Computed values

compound; symmetry; system; method; result
α-Sc; -; -; DFT (PBEsol); "resistivity–mean free path product in the basal plane 13.60 10⁻¹⁶ Ω m²; (ρλ)_c 5.096 10⁻¹⁶ Ω m²"
rock-salt LuS; -; -0.75% biaxial strain in the (001) plane; DFT (r2SCAN); "resistivity–mean free path product in the basal plane 9.226 10⁻¹⁶ Ω m²; (ρλ)_c 9.447 10⁻¹⁶ Ω m²; strain energy per atom 2.054 meV atom⁻¹; average of the two in-plane principal stresses (tension taken as positive) -2.337 GPa"
rock-salt TiN; Fm-3m; +1% uniaxial strain along [111]; DFT (r2SCAN); "resistivity–mean free path product in the basal plane 5.950 10⁻¹⁶ Ω m²; (ρλ)_c 6.171 10⁻¹⁶ Ω m²; strain energy per atom 1.282 meV atom⁻¹; applied uniaxial stress (σ > 0 for tension) 4.468 GPa"
rhombohedral Ca2N; No. 166; -; revPBE; "resistivity–mean free path product in the basal plane 22.49 10⁻¹⁶ Ω m²; (ρλ)_c 304.8 10⁻¹⁶ Ω m²"
trigonal AgCuTi2; No. 156; -; DFT (PBEsol); "resistivity–mean free path product in the basal plane 18.38 10⁻¹⁶ Ω m²; (ρλ)_c 21.18 10⁻¹⁶ Ω m²"
tetragonal ordered Ta0.5Nb0.5Ru; No. 123; -; DFT (r2SCAN); "resistivity–mean free path product in the basal plane 8.146 10⁻¹⁶ Ω m²; (ρλ)_c 7.688 10⁻¹⁶ Ω m²"
γ-VH2; -; -1.5% biaxial strain in the (001) plane; DFT (PBE); "resistivity–mean free path product in the basal plane 7.482 10⁻¹⁶ Ω m²; (ρλ)_c 6.582 10⁻¹⁶ Ω m²; strain energy per atom 3.051 meV atom⁻¹; average of the two in-plane principal stresses (tension taken as positive) -4.974 GPa"
L10 TiGa; No. 123; -; DFT (PBE); "resistivity–mean free path product in the basal plane 8.602 10⁻¹⁶ Ω m²; (ρλ)_c 12.54 10⁻¹⁶ Ω m²"